Calculated properties

| Compound | Space group | Case | Method | Remark | Result |
|---|---|---|---|---|---|
| Fe<sub>3</sub>CoPtNi | P3m1 | neutral antisite Co on the Fe sublattice (next to 3 Co, 6 Fe, 3 Ni and 2 Pt), calculated in a cell of 36 atoms | r²SCAN+rVV10 | - | density of states N(E) averaged over approximately E<sub>F</sub> ± 0.4 eV 0.633 states/eV per atom; spin polarization near E<sub>F</sub> -58.89 %; total spin moment m<sub>s</sub> of the cell 66.46 μB; largest single-site spin moment (m<sub>max</sub>) 2.955 μB |
| GaAl<sub>2</sub>As<sub>3</sub> | Immm | Si dopant on an Al site, x_Si = 25% | PBE | - | density of states N(E) averaged over approximately E<sub>F</sub> ± 0.4 eV 0.401 states/eV per atom |
| Zr<sub>5</sub>Al<sub>2</sub>C<sub>3</sub> | R-3m | - | PBEsol | - | density of states N(E) averaged over approximately E<sub>F</sub> ± 0.4 eV 0.353 states/eV per atom |
| WGe<sub>2</sub>SiO<sub>8</sub> | Cmm2 | - | r2SCAN | - | density of states N(E) averaged over approximately E<sub>F</sub> ± 0.4 eV 0.209 states/eV per atom |
| RuCoAl<sub>2</sub> | Fm-3m | - | PBE | doubtful | density of states N(E) averaged over approximately E<sub>F</sub> ± 0.4 eV 0.516 states/eV per atom |
| Si4C3Ge | P-4m2 | neutral C-on-Si antisite (next to 2 C), 32-atom cell | PBE | - | density of states N(E) averaged over approximately E<sub>F</sub> ± 0.4 eV 0.137 states/eV per atom |
| Sn2Si3CGe4 | Imm2 | Al substituting for Si (site 3 of 3), 1 in 9 | PBE | - | density of states N(E) averaged over approximately E<sub>F</sub> ± 0.4 eV 0.170 states/eV per atom |
| iridium | - | neutral O interstitial, calculated in a cell of 27 atoms | PBEsol | - | density of states N(E) averaged over approximately E<sub>F</sub> ± 0.4 eV 0.907 states/eV per atom |